Simulation summary

1. Mo3Al (Pm-3n), Cu on Mo's site: DFT-r2SCAN net Bader charge of copper -0.48 e, magnetic moment on the Cu atom 0 μ_B, relaxation volume ΔV_rel -1.3 Å^3, d_min(Cu-Mo) 2.53 Å, d_min(Cu-Al) 2.71 Å
2. first transition state in the aqueous oxidation of the Si-Si bond of SiH3-SiH3 (a cluster model of silicon) by H2O2, 6 further explicit waters, etchant at 1 mol/L, multistep oxidation; at this point: Si-O forms and 2 H transfers: ωB97M-V/SMD//B3LYP-D4 WBI(Si–Si_leaving) 0.99, net atomic charge of the silicon centre from intrinsic atomic orbitals 0.45 e, IAO-derived partial atomic charge on the Si being displaced 0.36 e, Wiberg index of the developing Si···O bond 0.15
3. a single S adatom on W(211): DFT-PBEsol (remark: not checked against measurements) ΔE_ads from the free atom (negative = exothermic) -6.432 eV
4. SiO2-covered Si3N4, interstitial O (charge -2; 0.8 Å into the amorphous SiO2 from the interface; nearest its centre are O at 0.0 Å, Si at 1.6 Å and Si at 1.7 Å) in a stack: PBEsol on HSE06 geometries (remark: atoms' shifts narrowly missed their lab check; one small model of the interface; atoms move off their sites) Si 2p ΔBE due to the defect (initial state, single atom, r = 1.6 Å from the defect centre) -1.42 eV, Si 2p ΔBE due to the defect (initial state, single atom, r = 1.7 Å from the defect centre) -1.77 eV, initial-state O 1s BE shift due to the defect for the atom with the lower of 2 distinct values 2.4 Å from its center -2.88 eV, initial-state O 1s core-level shift (CLS) in binding energy due to the defect for a single atom at 2.4 Å from its centre (higher in value of 2 inequivalent sites there) -2.45 eV, O 1s ΔBE due to the defect (initial state, single atom, r = 2.5 Å from the defect centre) -1.26 eV, O 1s ΔBE due to the defect (initial state, single atom, r = 2.6 Å from the defect centre) -1.05 eV
5. non-crystalline Ga-Zn oxide of metal composition Ga:Zn = 1:1, Zn atom (bonded to 4 O; 3.75 Å from the defect) at an O vacancy holding one H (charge -1; as H on metal; the missing O was bonded to 1 Ga and 3 Zn; nearest metals Zn at 1.7 Å, Ga at 1.7 Å, Zn at 1.8 Å, Zn at 2.1 Å and Zn at 3.7 Å): HSE06 on r2SCAN geometries (remark: such values missed their lab check; a learned potential made the glass; it may ionize in a larger cell; metals trap two of the electrons) zinc-67 quadrupolar coupling C_Q 33.4 MHz
6. Ti/C co-substituted zinc-blende AlN with cation-site Ti and anion-site C fractions of 8.33% and 8.33% respectively, no applied stress, one SQS realization with cell contents Al44Ti4C4N44: DFT-r2SCAN (remark: not checked against measurements) lattice constant a 4.405 Å
7. bimolecular gas-phase abstraction step OH + Sn(CH3)4 → H2O + Sn(CH2)(CH3)3: transition-state theory with Eckart tunneling on CCSD(T)//ωB97X-D3(BJ) (remark: this method's rates of abstraction were about tenfold off measurements; its basis overbinds saddles with such heavy atoms, so the barrier is probably too low) log10 of the bimolecular rate constant in cm³/(molecule·s) at 100 °C (high-pressure limit) -12.7, log10 of the bimolecular rate constant in cm³/(molecule·s) at 200 °C (high-pressure limit) -12.5, log10 of the bimolecular rate constant in cm³/(molecule·s) at 300 °C (high-pressure limit) -12.4, log10 of the bimolecular rate constant in cm³/(molecule·s) at 400 °C (high-pressure limit) -12.2
8. a-InGaZnO (In:Ga:Zn = 2:1:1), O atom (bonded to 2 In and 1 Ga; to 1 In and 1 Ga without the defect; 3.42 Å from the defect) at an O vacancy (charge 0; the missing O was bonded to 1 In and 2 Ga; nearest metals In at 1.6 Å, Ga at 1.7 Å, Ga at 2.2 Å, Zn at 3.4 Å and Zn at 3.5 Å): DFT-r2SCAN (remark: such values missed their lab check; a learned potential made the glass) ¹⁷O QCC (C_Q) 3.75 MHz, asymmetry η_Q of the quadrupole coupling tensor 0.33
9. AlN(0001), with three F for every four top Al atoms, surface Al atom (bonded to 3 N and F; 1.8 Å below the adsorbate-free surface's top heavy atom; one of 2 alike) beside intact adsorbed SiH4, coverage 1.00 per nm²: r2SCAN ΔSCF on r2SCAN+rVV10 geometries (remark: its lab check passed, but had no case like this; the slab has an unscreened polarization field; the slab's own field lowers the top's lines by roughly 0.55 eV against the substrate's; its calibration, in a metal, may not carry over; a bond of the surface opens) E_B(Al 2p3/2) (adsorbate-free surface E_vac = 0, calibrated to one experimental line) 80.90 eV
10. monoclinic HfO2, complex of the Li interstitial and In incorporated on the Hf sublattice, charge 0, atom: In with 7 O at 2.14 to 2.44 Å and 1 Li at 2.36 Å, part of the defect: PBEsol ΔSCF on r2SCAN geometries (remark: such values missed their lab check, which had only other elements) In 3d XPS chemical shift vs. In on the Hf site (q = -1) 0.32 eV
11. atomic O adsorbed on Si-terminated PtSi(011) (axes b < a < c) precovered with 15.8 Si per nm², 1.58 nm² cell: RPBE//rev-vdW-DF2 (remark: the same calculation in rev-vdW-DF2 missed its lab check on clean surfaces; the surface itself rearranges; the search may have missed a lower arrangement of the layer) change in adsorbate binding energy from the clean surface (positive = weakened, negative = strengthened) -0.42 eV
12. Al (Fm-3m), Cu-Ti pair (Cu on Al's site and Ti on Al's site), 108-site supercell, 2.91 Å apart, on lattice sites 2.82 Å apart, sharing 4 host neighbours: RPBE on rescaled r2SCAN geometries (remark: the same calculation in r2SCAN missed its lab check on indium's pairs in Cu and Ag; may not be converged with the k-mesh) binding energy E_b (positive values indicate an attractive interaction) -0.058 eV